Simulation summary

[PBEsol] Al6GaN8Sc (F-43m, #216): bulk modulus = 190 GPa
[PBEsol] SnGe5N8 (Pm): mean high-frequency relative permittivity = 5.502
[PW91] C2SiTi (P6_3mc, #186), (11-20) slab, d_slab = 4.8 Å (remark: doubtful: it includes the strain energy of another functional's geometry): specific surface energy = 2.21 J m⁻²
[HSE06@PBE] sodium chloride, (110) slab, d_slab = 4.0 Å: ionization potential = 7.58 eV [experimental value: NaCl (Fm-3m): ionisation energy = 9 eV]
[HSE06@PBE] Br2Na4O (I4/mmm, #139): calculated VBM–CBM gap = 3.81 eV
[rVV10] I5SeTl6 (Imm2, #44), long dopant–dopant distance (remark: doubtful): total magnetic moment per cell = 0.239 Bohr magnetons, max. atomic spin moment ms = 0.066 Bohr magnetons, pairwise interaction energy ΔE_int (positive = repulsive) = -0.182 eV
[PBE+D4] AsBi2Ga3 (Imm2, #44), (010) slab, d_slab = 6.5 Å (remark: doubtful: it includes the strain energy of another functional's geometry): specific surface energy = 0.59 J m⁻²
[PBEsol] GaInN2 (R-3m, #166) (remark: doubtful: it includes the strain energy of another functional's geometry): heat of formation = -0.12 eV atom⁻¹
[PBEsol] AgBrGaN (R3m, #160), (11-20) slab, d_slab = 10.0 Å: specific surface energy = 0.31 J m⁻²
[LAK] Mo4SSe7 (R3m, #160) (remark: doubtful: it includes the strain energy of another functional's geometry): heat of formation = -0.68 eV atom⁻¹
[r2SCAN] Al5Ni2 (C2/m, #12), (100) slab, d_slab = 4.4 Å: calculated VBM–CBM gap = 0.00 eV
[PBE] CHfN3Ti3 (P4/mmm, #123), neutral Ti on the Hf site, 32-atom supercell, elemental reference states: E_form = -0.14 eV
[PBEsol] BaO6SrTiZr (I-4, #82) (remark: doubtful): direction-averaged hole mass mh (harmonic mean) = 1.413 m_e
[r2SCAN] C3Nb2Ta (P2/m, #10), neutral vacancy on the C sublattice (site 3 of 4), 24-atom simulation cell: electronic density of states near the Fermi level (within about 0.4 eV) = 0.342 states/eV per atom
[PBEsol] TaSiC2 (P3m1), neutral H interstitial, 36-atom cell: largest atomic shift in the host crystal = 0.210 angstrom
[PBE+D3(BJ)] Cs2Se3Si (C2/m, #12), Al at the Si position, 25% Al doping: calculated largest spacing between adjacent energy levels near the Fermi level = 2.192 eV, calculated E_LUMO − E_HOMO = 0.000 eV
[PBEsol] gallium nitride, (110)-oriented slab, around 11 angstroms thick, outermost gallium swapped out for boron: electron affinity = 4.94 eV
[r2SCAN] CuPt-type AlInP2: calculated largest spacing between adjacent energy levels near the Fermi level = 1.682 eV, calculated E_LUMO − E_HOMO = 1.682 eV [experimental value: Al0.5In0.5P (alloy, F-43m): smallest direct gap = 2.61 eV (film, 6e+17 carriers per cm³, p-type cladding layer in laser structure, photoreflectance)]
[revPBE] WGeSi (Cmmm), (100) surface, 9.2 Å film (remark: doubtful): electronic density of states near the Fermi level (within about 0.2 eV) = 0.525 states/eV per atom
[PBEsol] NbO8TaY2 (P-1, #2): heat of formation = -3.25 eV atom⁻¹
[PBEsol] C3Sn5 (P-43m, #215), Si at the C position, 16.7% Si doping: doped-site bond distance d_avg, averaged over the 4 nearest neighbours = 2.577 angstrom, relative change in volume per atom = 6.459 %
[LDA] GaAl5N6 (Cm), C substituting for N (site 2 of 6), 1 in 18: calculated largest spacing between adjacent energy levels near the Fermi level = 2.902 eV, calculated E_LUMO − E_HOMO = 0.067 eV
[PBE] CoAl, (110) film, about 8 Å thick: calculated VBM–CBM gap = 0.00 eV
[PBE+D3(BJ)] GaInSe2 (Cm, #8), 2D sheet, layer count 3: energy of cleavage = 0.30 J m⁻²